amorphous SiO$_{2}$ with 4.1 OH/nm², reaction [CH3O3S]* + Mo(CO)6 → [CH3O3S]Mo(CO)5* + CO at a full inhibitor layer of methanesulfonic acid (bound by MeSO3H + OH* → CH3SO3* + H2O; 3.4 per nm²), 1.45 nm² cell, gas at 10 Pa by transition-state theory on rev-vdW-DF2//r2SCAN+rVV10 (remark: not checked against measurements; one patch of a glass that a learned potential made; the slab has a lower form; with estimated vibrations) => log10 of the site-normalized net reaction rate in s⁻¹ at 150 °C, with competing channels neglected -13.0, log10 of the site-normalized net reaction rate in s⁻¹ at 250 °C, with competing channels neglected -10.5, log10 of the site-normalized net reaction rate in s⁻¹ at 350 °C, with competing channels neglected -8.7